## CaSi₂H₄I₂ (space group C2/m)
rev-vdW-DF2 results
volume: 21.4 Å^3/atom